{"formula": "triclinic Ca2HfZrGe2O10", "sg": "P-1", "xc": "PBEsol", "remark": "doubtful: the cell and its end members may not have kept one structure", "energy of mixing from CaHfGeO5 and CaZrGeO5 in the C2/c structure [meV/atom]": 0.005}